According to DFT-r2SCAN, Sc2In2Al3Sb7 (Cm, no. 8) has an avg. NN distance at the Sb site (6 neighbors) of 2.955 angstrom.